Relaxed structures from a DFT study of these cases, among others:
- the reaction Sn(C2H5)* + F* + C2H6(g) → Sn(C2H5)2* + HF(g) at a top Sn atom (originally bonded to 6 F) on SnF4(001)
- the reaction Sn(C2H5)2* + 2 F* → Sn vacancy + SnF2(C2H5)2(g) at a top Sn atom (originally bonded to 6 F) on SnF4(001)
- the reaction Sn* + 4 F* → Sn vacancy + SnF4(g) at a top Sn atom (originally bonded to 6 F) on SnF4(001)
- the reaction Sn* + 4 F* + 2 C2H6(g) → Sn vacancy + SnF2(C2H5)2(g) + 2 HF(g) at a top Sn atom (originally bonded to 6 F) on SnF4(001)
- the etch reaction SnF4(s) + 2 C2H6(g) → SnF2(C2H5)2(g) + 2 HF(g) of bulk SnF4 (I4/mmm)
- the reaction Sn(C2H5)* + F* + Zn(C2H5)2(g) → Sn(C2H5)2* + ZnF(C2H5)(g) at a top Sn atom (originally bonded to 6 F) on SnF4(001)
- the reaction Sn* + 4 F* + 2 Zn(C2H5)2(g) → Sn vacancy + SnF2(C2H5)2(g) + 2 ZnF(C2H5)(g) at a top Sn atom (originally bonded to 6 F) on SnF4(001)
- a top Sn atom (originally bonded to 6 F) carrying 1 C2H5 (the surface has 1 F fewer) on SnF4(001)

They can include metastable forms and reference structures, such as a clean host or a free molecule. Learned potentials proposed many of the starting structures, and made any amorphous part.

A slab (4 C, 118 F, 10 H and 30 Sn atoms), relaxed in r2SCAN+rVV10 with the first 40 atoms held:
162
Lattice="12.8433 0 0 0.0001 12.8432 0 0 0 30" pbc="T T F"
F 6.421 -0.001 6
F 2.568 1.284 6
F 11.558 2.568 6
F 7.705 3.852 6
F 3.853 5.136 6
F 0 6.421 6
F 8.99 7.705 6
F 5.137 8.99 6
F 1.284 10.274 6
F 10.274 11.558 6
Sn 6.421 -0.001 7.871
F 4.495 0.642 7.851
F 10.916 0.641 7.852
Sn 2.568 1.284 7.872
F 0.641 1.926 7.852
F 7.064 1.926 7.851
Sn 11.558 2.568 7.872
F 3.21 3.21 7.852
F 9.632 3.211 7.852
Sn 7.705 3.852 7.872
F 5.779 4.495 7.852
F 12.201 4.494 7.852
Sn 3.852 5.137 7.872
F 1.926 5.779 7.852
F 8.348 5.779 7.852
Sn -0.001 6.421 7.871
F 4.495 7.063 7.851
F 10.916 7.063 7.852
Sn 8.99 7.705 7.872
F 0.642 8.347 7.852
F 7.063 8.348 7.852
Sn 5.137 8.989 7.872
F 3.21 9.632 7.852
F 9.633 9.632 7.852
Sn 1.284 10.274 7.872
F 5.779 10.916 7.852
F 12.201 10.916 7.852
Sn 10.274 11.558 7.872
F 1.927 12.2 7.852
F 8.348 12.2 7.852
F 0 -0.001 9.8
F 6.421 -0.001 9.759
F 2.576 1.282 9.762
F 8.987 1.284 9.808
F 5.141 2.568 9.823
F 11.56 2.567 9.761
F 7.704 3.846 9.762
F 1.289 3.851 9.811
F 3.856 5.137 9.761
F 10.272 5.138 9.815
F 0 6.421 9.761
F 6.421 6.421 9.828
F 2.57 7.704 9.815
F 8.986 7.705 9.761
F 5.138 8.996 9.762
F 11.554 8.991 9.811
F 1.282 10.275 9.761
F 7.701 10.274 9.822
F 3.856 11.559 9.808
F 10.266 11.559 9.762
Sn -0.001 -0.001 11.69
F 4.548 0.622 11.721
F 10.917 0.636 11.686
Sn 8.996 1.287 11.697
F 0.653 1.923 11.696
F 7.054 1.885 11.729
Sn 5.138 2.569 11.713
F 3.218 3.218 11.705
F 9.633 3.212 11.696
Sn 1.286 3.852 11.701
F 5.79 4.49 11.717
F 12.205 4.498 11.698
Sn 10.276 5.138 11.705
F 1.931 5.778 11.701
F 8.346 5.772 11.712
Sn 6.421 6.421 11.719
F 4.497 7.071 11.712
F 10.911 7.065 11.701
Sn 2.567 7.704 11.705
F 0.638 8.344 11.698
F 7.052 8.352 11.716
Sn 11.556 8.99 11.701
F 3.21 9.63 11.696
F 9.624 9.623 11.704
Sn 7.704 10.273 11.712
F 12.188 10.919 11.696
F 5.788 10.957 11.728
Sn 3.846 11.555 11.697
F 1.925 12.205 11.687
F 8.294 12.22 11.721
F 2.645 1.287 13.61
F 8.995 1.276 13.583
F 5.165 2.532 13.601
F 11.586 2.564 13.621
F 1.301 3.863 13.589
F 10.285 5.134 13.594
F 6.421 6.422 13.607
F 2.559 7.709 13.593
F 11.541 8.98 13.589
F 1.255 10.278 13.621
F 7.678 10.31 13.6
F 3.848 11.565 13.583
F 10.194 11.554 13.609
F 12.841 12.841 13.577
F 7.718 3.798 13.664
F 3.889 5.157 13.652
F 0 6.421 13.651
F 8.953 7.686 13.652
F 5.127 9.047 13.663
F 10.935 0.618 15.537
Sn 2.705 1.262 15.5
F 0.734 1.922 15.488
Sn 11.64 2.526 15.51
Sn 3.904 5.187 15.54
Sn 0 6.42 15.539
Sn 8.939 7.652 15.54
Sn 1.204 10.314 15.51
F 12.107 10.917 15.491
Sn 10.14 11.577 15.499
F 1.901 12.223 15.54
F 3.29 3.225 15.563
F 9.701 3.184 15.577
Sn 7.726 3.711 15.553
F 5.815 4.462 15.599
F 12.232 4.479 15.567
F 8.333 5.709 15.572
F 1.949 5.792 15.574
F 10.895 7.05 15.574
F 4.509 7.132 15.572
F 0.612 8.361 15.565
F 7.028 8.379 15.601
Sn 5.117 9.126 15.552
F 9.552 9.616 15.564
F 3.144 9.661 15.575
F 4.548 0.506 15.656
F 7.139 1.802 15.672
F 5.712 11.039 15.672
F 8.288 12.328 15.653
Sn 6.433 12.821 16.909
F 2.548 1.326 17.379
F 11.654 2.497 17.387
F 7.781 3.81 17.437
F 3.899 5.155 17.417
F 0 6.421 17.413
F 8.944 7.688 17.417
F 5.059 9.036 17.436
F 1.19 10.339 17.387
F 10.288 11.521 17.378
H 5.066 2.239 17.557
H 7.803 10.568 17.578
C 5.638 1.556 18.18
C 7.223 11.252 18.193
H 6.524 2.078 18.547
H 6.338 10.725 18.555
H 3.979 0.332 18.909
H 8.87 12.483 18.939
C 4.815 0.917 19.288
C 8.035 11.891 19.31
H 5.416 0.286 19.943
H 4.384 1.71 19.907
H 8.466 11.099 19.929
H 7.426 12.516 19.962

A slab (4 C, 118 F, 10 H and 30 Sn atoms), relaxed in r2SCAN+rVV10 with the first 40 atoms held:
162
Lattice="12.8433 0 0 0.0001 12.8432 0 0 0 30" pbc="T T F"
F 6.421 -0.001 6
F 2.568 1.284 6
F 11.558 2.568 6
F 7.705 3.852 6
F 3.853 5.136 6
F 0 6.421 6
F 8.99 7.705 6
F 5.137 8.99 6
F 1.284 10.274 6
F 10.274 11.558 6
Sn 6.421 -0.001 7.871
F 4.495 0.642 7.851
F 10.916 0.641 7.852
Sn 2.568 1.284 7.872
F 0.641 1.926 7.852
F 7.064 1.926 7.851
Sn 11.558 2.568 7.872
F 3.21 3.21 7.852
F 9.632 3.211 7.852
Sn 7.705 3.852 7.872
F 5.779 4.495 7.852
F 12.201 4.494 7.852
Sn 3.852 5.137 7.872
F 1.926 5.779 7.852
F 8.348 5.779 7.852
Sn -0.001 6.421 7.871
F 4.495 7.063 7.851
F 10.916 7.063 7.852
Sn 8.99 7.705 7.872
F 0.642 8.347 7.852
F 7.063 8.348 7.852
Sn 5.137 8.989 7.872
F 3.21 9.632 7.852
F 9.633 9.632 7.852
Sn 1.284 10.274 7.872
F 5.779 10.916 7.852
F 12.201 10.916 7.852
Sn 10.274 11.558 7.872
F 1.927 12.2 7.852
F 8.348 12.2 7.852
F 0.002 -0.001 9.806
F 6.421 -0.001 9.759
F 2.577 1.281 9.762
F 8.987 1.283 9.808
F 5.141 2.567 9.827
F 11.56 2.567 9.761
F 1.289 3.849 9.818
F 7.705 3.847 9.762
F 3.855 5.137 9.761
F 10.274 5.14 9.814
F 0 6.421 9.761
F 6.42 6.421 9.825
F 2.57 7.704 9.816
F 8.986 7.706 9.761
F 5.137 8.995 9.762
F 11.554 8.992 9.815
F 1.282 10.275 9.761
F 7.701 10.276 9.825
F 3.854 11.559 9.812
F 10.265 11.56 9.762
Sn 0 -0.001 11.697
F 4.545 0.623 11.727
F 10.918 0.637 11.689
Sn 8.998 1.288 11.697
F 0.657 1.921 11.703
F 7.055 1.882 11.728
Sn 5.139 2.568 11.717
F 3.217 3.213 11.709
F 9.639 3.212 11.693
Sn 1.287 3.851 11.708
F 5.788 4.49 11.715
F 12.206 4.498 11.701
Sn 10.277 5.138 11.704
F 1.93 5.777 11.703
F 8.348 5.776 11.71
Sn 6.421 6.421 11.715
F 4.495 7.067 11.714
F 10.913 7.065 11.703
Sn 2.566 7.704 11.706
F 0.636 8.343 11.7
F 7.051 8.353 11.714
Sn 11.556 8.991 11.705
F 3.205 9.63 11.7
F 9.624 9.626 11.705
Sn 7.704 10.274 11.714
F 12.186 10.92 11.698
F 5.788 10.959 11.729
Sn 3.846 11.555 11.702
F 1.925 12.207 11.696
F 8.296 12.22 11.724
F 12.839 -0.001 13.584
F 2.651 1.294 13.637
F 9.003 1.281 13.583
F 5.171 2.532 13.605
F 11.602 2.564 13.63
F 7.727 3.8 13.643
F 1.3 3.862 13.596
F 10.286 5.136 13.593
F 6.42 6.42 13.604
F 2.556 7.705 13.594
F 8.954 7.702 13.65
F 11.538 8.981 13.593
F 1.232 10.277 13.626
F 7.676 10.31 13.603
F 3.848 11.564 13.588
F 10.195 11.554 13.618
F 3.873 5.132 13.653
F 0.001 6.419 13.659
F 5.125 9.047 13.655
F 10.93 0.625 15.539
Sn 2.714 1.25 15.527
F 0.744 1.919 15.521
Sn 11.648 2.526 15.519
Sn 7.738 3.719 15.532
Sn 3.903 5.177 15.541
F 8.331 5.72 15.546
Sn 12.841 6.42 15.546
F 4.509 7.118 15.54
Sn 8.936 7.66 15.538
Sn 5.101 9.117 15.545
Sn 1.191 10.314 15.515
F 12.092 10.923 15.521
Sn 10.125 11.589 15.507
F 1.906 12.214 15.529
F 3.282 3.217 15.607
F 9.714 3.202 15.575
F 5.814 4.447 15.576
F 12.24 4.478 15.577
F 1.949 5.79 15.59
F 10.891 7.05 15.576
F 0.602 8.362 15.572
F 7.022 8.386 15.6
F 3.128 9.649 15.562
F 9.552 9.622 15.58
F 8.264 12.324 15.634
F 4.573 0.527 15.663
F 7.189 1.804 15.675
F 5.681 11.026 15.694
Sn 6.441 12.829 16.94
F 2.555 1.246 17.409
H 5.47 2.452 17.433
F 11.646 2.498 17.397
F 7.77 3.853 17.414
F 3.929 5.164 17.419
F 12.836 6.424 17.421
F 8.935 7.685 17.416
F 5.015 8.979 17.426
F 1.189 10.339 17.392
F 10.233 11.565 17.391
H 7.791 10.553 17.452
C 5.587 1.613 18.115
C 7.188 11.159 18.125
H 4.593 1.237 18.366
H 6.278 10.603 18.357
H 7.456 2.16 19.122
H 8.756 12.279 19.169
C 6.411 1.956 19.346
C 7.942 11.586 19.374
H 6.001 2.87 19.784
H 8.393 10.696 19.821
H 6.355 1.176 20.103
H 7.28 12.026 20.118

A slab (4 C, 118 F, 10 H and 30 Sn atoms), relaxed in r2SCAN+rVV10 with the first 40 atoms held:
162
Lattice="12.8433 0 0 0.0001 12.8432 0 0 0 30" pbc="T T F"
F 6.421 -0.001 6
F 2.568 1.284 6
F 11.558 2.568 6
F 7.705 3.852 6
F 3.853 5.136 6
F 0 6.421 6
F 8.99 7.705 6
F 5.137 8.99 6
F 1.284 10.274 6
F 10.274 11.558 6
Sn 6.421 -0.001 7.871
F 4.495 0.642 7.851
F 10.916 0.641 7.852
Sn 2.568 1.284 7.872
F 0.641 1.926 7.852
F 7.064 1.926 7.851
Sn 11.558 2.568 7.872
F 3.21 3.21 7.852
F 9.632 3.211 7.852
Sn 7.705 3.852 7.872
F 5.779 4.495 7.852
F 12.201 4.494 7.852
Sn 3.852 5.137 7.872
F 1.926 5.779 7.852
F 8.348 5.779 7.852
Sn -0.001 6.421 7.871
F 4.495 7.063 7.851
F 10.916 7.063 7.852
Sn 8.99 7.705 7.872
F 0.642 8.347 7.852
F 7.063 8.348 7.852
Sn 5.137 8.989 7.872
F 3.21 9.632 7.852
F 9.633 9.632 7.852
Sn 1.284 10.274 7.872
F 5.779 10.916 7.852
F 12.201 10.916 7.852
Sn 10.274 11.558 7.872
F 1.927 12.2 7.852
F 8.348 12.2 7.852
F 0.014 0.019 9.805
F 6.423 0 9.761
F 2.57 1.284 9.762
F 8.966 1.272 9.816
F 11.551 2.569 9.762
F 1.283 3.833 9.805
F 7.695 3.846 9.761
F 3.852 5.131 9.761
F 10.267 5.144 9.799
F 0.005 6.418 9.76
F 6.413 6.411 9.808
F 2.582 7.715 9.804
F 8.983 7.709 9.761
F 5.143 8.996 9.761
F 11.56 8.979 9.787
F 1.295 10.276 9.76
F 7.696 10.294 9.812
F 10.273 11.561 9.762
F 5.132 2.551 9.859
F 3.867 11.573 9.873
F 12.249 10.896 11.64
F 10.915 0.651 11.679
Sn 8.986 1.29 11.704
F 0.628 1.93 11.744
Sn 5.126 2.566 11.75
F 3.199 3.201 11.725
F 9.583 3.23 11.67
Sn 1.278 3.856 11.694
F 5.781 4.489 11.718
F 12.192 4.502 11.675
Sn 10.27 5.139 11.69
F 1.935 5.782 11.672
F 8.343 5.78 11.691
Sn 6.419 6.417 11.698
F 4.498 7.061 11.705
F 10.921 7.064 11.685
Sn 2.571 7.707 11.694
F 0.645 8.34 11.685
F 7.055 8.345 11.684
Sn 11.564 8.99 11.677
F 3.227 9.628 11.713
F 9.634 9.624 11.672
Sn 7.706 10.27 11.7
F 1.932 12.217 11.728
Sn 0 12.84 11.694
F 4.518 0.634 11.787
F 7.045 1.897 11.762
F 5.794 10.951 11.763
Sn 3.852 11.56 11.765
F 8.325 12.207 11.757
F 10.426 11.494 13.509
F 9.002 1.303 13.592
F 5.121 2.609 13.642
F 11.401 2.653 13.578
F 1.254 3.936 13.576
F 10.259 5.164 13.581
F 0.013 6.429 13.642
F 6.434 6.418 13.59
F 2.58 7.702 13.585
F 9 7.693 13.616
F 11.574 8.979 13.568
F 1.314 10.234 13.65
F 7.73 10.225 13.587
F 12.807 12.783 13.58
F 7.696 3.861 13.685
F 3.854 5.139 13.652
F 5.176 8.989 13.662
F 3.837 11.519 13.654
F 2.588 1.284 13.752
F 6.28 0.07 14.06
F 0.529 1.92 15.206
F 8.496 12.091 15.269
Sn 10.4 11.533 15.399
F 10.88 0.656 15.48
H 4.93 1.409 15.471
Sn 11.525 2.593 15.466
Sn 3.834 5.146 15.541
Sn 0.016 6.421 15.53
F 4.619 7.015 15.54
F 10.911 6.987 15.54
Sn 9.032 7.718 15.504
F 9.757 9.606 15.492
Sn 1.353 10.243 15.54
F 2.886 3.391 15.645
F 9.657 3.376 15.632
Sn 7.7 3.897 15.573
F 5.714 4.346 15.585
F 12.27 4.483 15.562
F 8.269 5.84 15.576
F 1.986 5.975 15.602
F 0.572 8.37 15.564
F 7.133 8.41 15.576
Sn 5.186 8.959 15.551
F 3.247 9.537 15.577
F 12.286 10.918 15.601
F 1.92 12.157 15.601
Sn 2.434 1.337 15.676
F 7.323 1.933 15.734
F 5.767 10.872 15.725
Sn 6.679 12.777 15.914
C 4.442 0.996 16.365
H 4.381 12.743 16.408
F 11.546 2.499 17.341
F 10.257 11.555 17.283
F 1.67 1.43 17.434
F 3.916 5.173 17.422
F 12.825 6.416 17.405
F 9.051 7.765 17.381
F 5.165 8.886 17.433
F 1.382 10.194 17.419
F 7.651 3.981 17.456
C 4.666 1.72 17.693
H 4.253 2.727 17.673
H 9.098 0.769 17.89
H 5.72 1.827 17.949
H 7.708 11.483 17.903
C 7.244 12.47 17.957
C 8.192 0.686 18.487
H 4.163 1.189 18.499
H 6.31 12.393 18.513
H 7.735 1.672 18.56
H 8.507 0.386 19.49

A slab (4 C, 118 F, 10 H and 30 Sn atoms), relaxed in r2SCAN+rVV10 with the first 40 atoms held:
162
Lattice="12.8433 0 0 0.0001 12.8432 0 0 0 30" pbc="T T F"
F 6.421 -0.001 6
F 2.568 1.284 6
F 11.558 2.568 6
F 7.705 3.852 6
F 3.853 5.136 6
F 0 6.421 6
F 8.99 7.705 6
F 5.137 8.99 6
F 1.284 10.274 6
F 10.274 11.558 6
Sn 6.421 -0.001 7.871
F 4.495 0.642 7.851
F 10.916 0.641 7.852
Sn 2.568 1.284 7.872
F 0.641 1.926 7.852
F 7.064 1.926 7.851
Sn 11.558 2.568 7.872
F 3.21 3.21 7.852
F 9.632 3.211 7.852
Sn 7.705 3.852 7.872
F 5.779 4.495 7.852
F 12.201 4.494 7.852
Sn 3.852 5.137 7.872
F 1.926 5.779 7.852
F 8.348 5.779 7.852
Sn -0.001 6.421 7.871
F 4.495 7.063 7.851
F 10.916 7.063 7.852
Sn 8.99 7.705 7.872
F 0.642 8.347 7.852
F 7.063 8.348 7.852
Sn 5.137 8.989 7.872
F 3.21 9.632 7.852
F 9.633 9.632 7.852
Sn 1.284 10.274 7.872
F 5.779 10.916 7.852
F 12.201 10.916 7.852
Sn 10.274 11.558 7.872
F 1.927 12.2 7.852
F 8.348 12.2 7.852
F 0.001 0.001 9.811
F 6.422 0.001 9.759
F 2.576 1.285 9.762
F 8.984 1.279 9.841
F 5.145 2.57 9.831
F 11.558 2.568 9.761
F 7.701 3.844 9.762
F 1.286 3.853 9.807
F 3.853 5.137 9.761
F 10.265 5.133 9.82
F 0 6.419 9.761
F 6.422 6.411 9.811
F 2.569 7.706 9.804
F 8.986 7.704 9.761
F 5.138 8.997 9.761
F 11.562 8.989 9.806
F 1.289 10.275 9.761
F 7.708 10.287 9.808
F 3.862 11.564 9.815
F 10.271 11.559 9.762
F 4.542 0.63 11.733
F 10.924 0.642 11.706
Sn 8.995 1.284 11.731
F 0.649 1.925 11.703
Sn 5.139 2.576 11.721
F 3.209 3.214 11.704
F 9.62 3.214 11.713
Sn 1.282 3.854 11.696
F 5.784 4.499 11.72
F 12.2 4.489 11.696
Sn 10.271 5.136 11.71
F 1.922 5.782 11.702
F 8.338 5.761 11.718
Sn 6.422 6.424 11.701
F 4.494 7.074 11.69
F 10.916 7.061 11.691
Sn 2.569 7.707 11.694
F 0.645 8.346 11.694
F 7.048 8.353 11.676
Sn 11.56 8.988 11.696
F 3.211 9.637 11.694
F 9.635 9.621 11.687
Sn 7.713 10.27 11.697
F 12.223 10.908 11.69
F 5.797 10.964 11.727
Sn 3.854 11.56 11.705
F 1.937 12.213 11.694
F 8.305 12.212 11.744
Sn 0.001 12.84 11.701
F 7.048 1.878 11.754
F 0.039 0.004 13.59
F 2.628 1.26 13.64
F 8.992 1.264 13.616
F 5.117 2.562 13.607
F 11.544 2.569 13.642
F 1.291 3.847 13.587
F 10.292 5.132 13.597
F 3.845 5.191 13.638
F 12.829 6.407 13.64
F 6.388 6.469 13.589
F 2.568 7.728 13.585
F 8.967 7.678 13.607
F 11.582 8.961 13.583
F 5.105 9.071 13.623
F 7.686 10.249 13.582
F 1.311 10.306 13.628
F 10.317 11.511 13.581
F 3.878 11.581 13.597
F 7.674 3.788 13.708
F 10.929 0.6 15.545
Sn 2.588 1.32 15.523
F 0.65 1.928 15.52
Sn 11.531 2.53 15.532
F 3.228 3.247 15.533
Sn 3.845 5.195 15.527
F 8.322 5.72 15.481
F 1.903 5.793 15.543
Sn 12.809 6.411 15.527
Sn 8.934 7.635 15.498
F 0.625 8.352 15.545
F 7.019 8.369 15.53
Sn 5.121 9.068 15.507
F 9.648 9.537 15.527
Sn 1.207 10.303 15.511
F 12.148 10.927 15.509
Sn 10.134 11.534 15.475
F 8.301 12.098 15.544
F 9.609 3.166 15.621
Sn 7.627 3.741 15.608
F 12.192 4.469 15.585
F 5.765 4.619 15.59
F 10.88 7.023 15.573
F 4.44 7.153 15.59
F 3.179 9.688 15.6
F 1.941 12.226 15.628
F 4.515 0.651 15.747
F 5.75 11.012 15.684
F 6.845 1.988 15.859
H 8.817 1.099 17.105
Sn 5.664 12.469 17.177
F 2.528 1.441 17.407
F 11.585 2.502 17.41
F 3.795 5.181 17.405
F 12.84 6.435 17.402
F 8.881 7.662 17.376
F 5.173 9.092 17.401
F 1.235 10.286 17.393
F 10.311 11.46 17.364
F 7.735 4.072 17.468
H 3.486 11.017 17.748
H 8.009 11.719 17.998
C 8.456 1.001 18.123
C 4.009 11.758 18.349
C 7.531 12.665 18.262
H 7.993 1.939 18.422
H 3.341 12.604 18.5
H 9.323 0.821 18.765
H 7.108 12.581 19.268
H 5.244 10.372 19.513
C 4.517 11.169 19.662
H 3.671 10.734 20.199
H 4.954 11.93 20.311

A molecule (4 C, 2 F, 10 H and 1 Sn atoms), relaxed in r2SCAN+rVV10:
17
pbc="F F F"
Sn -0.008 -0.018 -0.002
F 0.229 -1.317 -1.417
F -1.209 -0.971 1.179
C -1.252 1.481 -0.89
C -2.495 0.822 -1.482
H -0.66 1.995 -1.648
H -1.501 2.206 -0.114
H -3.072 0.302 -0.716
H -2.232 0.094 -2.249
H -3.144 1.572 -1.939
C 1.862 -0.055 1.039
C 2.207 -1.495 1.41
H 1.762 0.583 1.919
H 2.613 0.392 0.387
H 1.445 -1.933 2.054
H 3.16 -1.533 1.944
H 2.294 -2.124 0.524
